Calculated properties

Task: estimate the PBEsol result for Cd4 S1 Se3 Te2 Zn2 [No. 5].
Answer: formation energy -0.52 eV/atom

Q: What does vdW-DF-cx give for Br1 O1 Sb1 [No. 129]?
A: The formation energy is -1.25 eV/atom.

Q: What does r2SCAN+SOC give for Sc6InAgZn4 [I4/mmm]?
A: The formation energy is -0.43 eV/atom.

Q: What does r2SCAN give for Au3 Sn4 [No. 12]?
A: The formation energy is -0.10 eV/atom.

Task: estimate the r2SCAN result for Ge1 Pt1 Te1 [No. 31].
Answer: formation energy -0.46 eV/atom

Task: estimate the LDA result for Zr2HfGeO8 [I-4].
Answer: formation energy -3.43 eV/atom

Task: estimate the HSE06+D3(BJ) result for Cl4 Po1 Te3 [No. 8].
Answer: formation energy -0.44 eV/atom

Q: What does LDA give for Pd3 Pt1 Sc2 [No. 166] (remark: doubtful: it includes the strain energy of another functional's geometry)?
A: The formation energy is -0.76 eV/atom.

Task: estimate the LDA result for Ca2 Rh1 [No. 139].
Answer: formation energy -0.32 eV/atom

Task: estimate the PBEsol result for Ge1 O4 Si1 [No. 65].
Answer: formation energy -2.22 eV/atom

Task: estimate the AM05 result for Cd1 F6 K1 Y1 [No. 149] (remark: doubtful: it includes the strain energy of another functional's geometry).
Answer: formation energy -3.10 eV/atom

Q: What does MACE-MPA-0 (machine-learned potential) give for Cu1 Nb5 [No. 123]?
A: The formation energy is 0.04 eV/atom.

Task: estimate the r2SCAN result for Cd1 Hg1 S4 Zn2 [No. 160].
Answer: formation energy -0.72 eV/atom

Q: What does LDA give for Mn3Sn [Pm-3m] (remark: not the ground state; doubtful: it includes the strain energy of another functional's geometry)?
A: The formation energy is 0.59 eV/atom.

Q: What does r2SCAN+SOC give for Ga2 La1 Rh3 [No. 191]?
A: The formation energy is -0.87 eV/atom.

Q: What does r2SCAN+D4+SOC give for Ga2AlN3 [C2221] (remark: doubtful: it includes the strain energy of another functional's geometry)?
A: The formation energy is -1.03 eV/atom.